Simulation summary

At the DFT-r2SCAN level, orthorhombic TiNbAl2 (Amm2) shows a ΔH_f of -0.4 eV per atom.
At the r2SCAN+U level, cubic Na3Dy4Cu24AuO32 (Im-3) shows a ΔH_f of -1.3 eV per atom.
According to DFT-r2SCAN, tetragonal MgFe17Zn8 (P4/m) has a ΔH_f of 0.0 eV per atom.
At the r2SCAN+rVV10 level, monoclinic Li2ZnSnS4 (C2/m) shows a ΔH_f of -1.0 eV per atom.